{"formula": "Sc5Ru4Pt (101)", "sg": "P4/mmm", "case": "film thickness 9.4 Å", "xc": "DFT (PBEsol)", "vacuum work function [eV]": 3.53}
{"formula": "Ru4RhPt3 (110)", "sg": "P4mm", "case": "film thickness 3.8 Å", "xc": "HSE06 hybrid DFT", "vacuum work function [eV]": 5.30}
{"formula": "ThIrBi (110)", "sg": "F-43m", "case": "film thickness 7.2 Å", "xc": "DFT (PBEsol)", "remark": "doubtful", "vacuum work function [eV]": 3.63}
{"formula": "Zr3NbS8", "sg": "R-3m", "case": "2D form, 2-layer slab", "xc": "DFT-LDA", "vacuum work function [eV]": 5.68}
{"formula": "TiV2WN2 (100)", "sg": "Imm2", "case": "film thickness 7.9 Å", "xc": "r2SCAN+SOC", "vacuum work function [eV]": 3.65}
{"formula": "CoCu2Al4 (110)", "sg": "C2/m", "case": "film thickness 7.9 Å", "xc": "r2SCAN meta-GGA", "vacuum work function [eV]": 4.32}
{"formula": "Pd", "sg": "R-3m", "case": "(0001) surface, 20.4 Å film", "xc": "rVV10", "vacuum work function [eV]": 5.55, "measured": "Pd (Fm-3m): work function = 5 eV (polycrystal, outgassed and annealed at high temperature in high vacuum)"}
{"formula": "UHg2 (11-20)", "sg": "P6/mmm", "case": "film thickness 7.6 Å", "xc": "DFT (PBEsol)", "vacuum work function [eV]": 3.99}
{"formula": "Fe2PtNi4 (010)", "sg": "Cm", "case": "film thickness 6.4 Å", "xc": "r2SCAN+rVV10", "vacuum work function [eV]": 4.41}
{"formula": "VSnO2 (11-20)", "sg": "R-3m", "case": "film thickness 7.6 Å", "xc": "r2SCAN meta-GGA", "vacuum work function [eV]": 3.63}
{"formula": "Au5Cu (010)", "sg": "Amm2", "case": "film thickness 5.7 Å", "xc": "DFT (PBEsol)", "vacuum work function [eV]": 5.24}
{"formula": "Mg2Pd2Ga3 (001)", "sg": "C2/m", "case": "film thickness 6.2 Å", "xc": "DFT (PBEsol)", "vacuum work function [eV]": 4.17}
{"formula": "NbPt3", "case": "film, in (100) orientation,, around 9 angstroms thick, outermost platinum swapped out for palladium", "xc": "WC", "vacuum work function [eV]": 4.68}
{"formula": "HfAgZn", "case": "film, in (10-10) orientation,, ~13 Å thick, indexed on the ordered crystal's axes", "xc": "optB88-vdW", "vacuum work function [eV]": 4.42}
{"formula": "YPd2Si2", "case": "film, in (100) orientation,, around 8 angstroms thick, outermost palladium swapped out for nickel", "xc": "r2SCAN meta-GGA", "vacuum work function [eV]": 4.17}
{"formula": "Ba6Mg5Ag", "sg": "Cmmm", "case": "(010) surface, 9.0 Å film", "xc": "N12", "vacuum work function [eV]": 2.44}